Calculated properties

Bi3InS6 (P21/m) by HSE → calculated min. direct gap 2.13 eV, calculated band gap with SOC 1.66 eV